[HISS] Hf₂V₃Rh [#166], Rh_V⁰ defect, 24-atom cell: density of states within about 0.4 eV of the Fermi energy = 0.506 states/eV per atom
[vdW-DF-cx] TaWS2Se2 [P3m1], In substituting for W, 1 in 4: density of states within about 0.4 eV of the Fermi energy = 0.572 states/eV per atom
[PBEsol] Zr₂MnIr₂CuAl₂ [#115], Ag_Ir defect (site 1 of 2), 1 in 8: density of states within about 0.4 eV of the Fermi energy = 0.547 states/eV per atom
[optPBE-vdW] D03 Cu₃Al, Zn_Cu defect (next to 8 Cu), 16.7% Zn: density of states within about 0.4 eV of the Fermi energy = 0.227 states/eV per atom
[PBEsol] B2 rhodium aluminide, Li_Al defect, 1 in 16: density of states within about 0.4 eV of the Fermi energy = 0.196 states/eV per atom
[r2SCAN] CaPd4P2 [P42/mnm]: density of states within about 0.4 eV of the Fermi energy = 0.493 states/eV per atom
[WC] dihafnium silicide [#140], Ir_Si defect, 1 in 8: density of states within about 0.4 eV of the Fermi energy = 0.691 states/eV per atom
[r2SCAN+SOC] ZrCuAl [#187], (11-20)-oriented surface, 6.3 Å film: density of states within about 0.4 eV of the Fermi energy = 0.817 states/eV per atom
[r2SCAN+SOC] Mg₄PtCu [#97], V_Cu⁰ defect, 48-atom cell: density of states within about 0.4 eV of the Fermi energy = 0.372 states/eV per atom
[HSE03] Hf₅Ge₃ [#193], Cr_Ge defect, 1 in 12: density of states within about 0.4 eV of the Fermi energy = 0.454 states/eV per atom
[r2SCAN] Hf₂TiV₂S₁₀ [#164], Ti_V⁰ defect, 45-atom cell: density of states within about 0.4 eV of the Fermi energy = 0.285 states/eV per atom, spin polarisation in the vicinity of the Fermi level = 77.59 %, total magnetic moment per cell = 5.024 μB, maximum site-projected spin moment = 1.275 μB
[PBEsol] FeNi₃P₂ [#15], V_P⁰ defect, 24-atom cell: density of states within about 0.4 eV of the Fermi energy = 0.641 states/eV per atom, spin polarisation in the vicinity of the Fermi level = -19.97 %, total magnetic moment per cell = 3.073 μB, maximum site-projected spin moment = 1.454 μB
[r2SCAN] Mg₁₄GaSn [#187], Ga_Mg⁰ defect (next to 12 Mg), 32-atom cell: density of states within about 0.4 eV of the Fermi energy = 0.390 states/eV per atom
[BEEF-vdW] C11b molybdenum digermanide, Sr_Mo defect, 1 in 9: density of states within about 0.4 eV of the Fermi energy = 0.322 states/eV per atom
[LDA] Ir₂NiO₆ [#136]: density of states within about 0.4 eV of the Fermi energy = 0.628 states/eV per atom, spin polarisation in the vicinity of the Fermi level = 9.55 %, maximum site-projected spin moment = 0.897 μB
[PBEsol] Ba₂Pd₄ZnIn₃ [#21]: density of states within about 0.4 eV of the Fermi energy = 0.521 states/eV per atom
[r2SCAN+SOC] Sc₃SnCN [#164], Sc_Sn⁰ defect, 36-atom cell (remark: doubtful: the average over energy may be far from the value at the Fermi level itself, and can even change the other way): density of states within about 0.4 eV of the Fermi energy = 0.389 states/eV per atom
[PBEsol] Sc₂Ti₂N₃ [#2], S_N defect (next to 3 Sc and 3 Ti), 1 in 15: density of states within about 0.4 eV of the Fermi energy = 0.402 states/eV per atom
[r2SCAN+rVV10] dicopper trioxide [#65], Cuᵢ⁰ defect, 30-atom cell: density of states within about 0.4 eV of the Fermi energy = 0.389 states/eV per atom, spin polarisation in the vicinity of the Fermi level = -21.73 %, total magnetic moment per cell = 8.17 μB, maximum site-projected spin moment = 0.751 μB
[r2SCAN+rVV10] MoCu [#123], W_Mo defect, 1 in 16: density of states within about 0.4 eV of the Fermi energy = 0.652 states/eV per atom
[HISS] ScHfRhZn [#216], Ni_Rh defect, 1 in 8: density of states within about 0.4 eV of the Fermi energy = 0.391 states/eV per atom
[optB88-vdW] SrPt₂O₆ [#162], Ptᵢ⁰ defect, 27-atom cell: density of states within about 0.4 eV of the Fermi energy = 0.456 states/eV per atom
[HISS] WPt₉In₂ [#123], V_Pt⁰ defect (site 2 of 4), 24-atom cell: density of states within about 0.4 eV of the Fermi energy = 0.299 states/eV per atom
[HSE06] Nb₃Te [#223], Cl_Te defect, 1 in 16: density of states within about 0.4 eV of the Fermi energy = 0.423 states/eV per atom